PET-OMat-S+D3(BJ) (machine-learned potential) run on MgZn2Te3 [Cmc21] finished: energy of mixing from ZnTe and MgTe in the P63mc structure = 9.631 meV/atom